- a-In–Ga–Zn–O with cation ratio In:Ga:Zn = 1:1:2, O atom (bonded to 1 In, 1 Ga and 2 Zn at 1.85 to 2.21 Å), sample 1, generated by quenching, no defect introduced: HSE06 on r2SCAN geometries (remark: such values missed their lab check; a learned potential made the glass) oxygen-17 quadrupolar coupling C_Q 3.74 MHz